Computed values

With DFT-r2SCAN, we obtain for the La-Au-Sn compound La2Au2Sn in P4/mbm a (ρλ)_max (worst transport axis) of 25.8 ×10⁻¹⁶ Ω m².